First-principles data

Q: What does RPBE on rescaled r2SCAN geometries give for a pair of H atoms occupying interstitial sites in Mo [Im-3m] (108-site supercell, 2.75 Å apart, sharing 1 host neighbour, each H beside 4 Mo) (remark: not checked against measurements)?
A: The pair binding energy (positive when binding is favorable) is 0.009 eV.

Task: estimate the PBEsol on rescaled r2SCAN geometries result for the substitutional Co-S pair (both on Cu sites) in Cu [Fm-3m] (108-site supercell, 2.36 Å apart, on lattice sites 2.53 Å apart, sharing 4 host neighbours) (remark: the same calculation in r2SCAN missed its lab check on indium's pairs in Cu and Ag).
Answer: pair binding energy (positive when binding is favorable) 0.190 eV

Task: estimate the RPBE on rescaled r2SCAN geometries result for the Al-S pair (Al on Ru's site and S on Ru's site) in Ru [P63/mmc] (96-site supercell, 3.08 Å apart, on lattice sites 2.65 Å apart, sharing 2 host neighbours) (remark: the same calculation in r2SCAN missed its lab check on indium's pairs in Cu and Ag; the interaction reaches far, so further shells and periodic images may matter).
Answer: pair binding energy (positive when binding is favorable) 0.297 eV